{"formula": "B2 BeTi", "xc": "derived from the RPA on formation and cohesion (on PBEsol's orbitals)", "gravimetric heat of formation (RPA, exothermic positive) [kJ/g]": 0.567}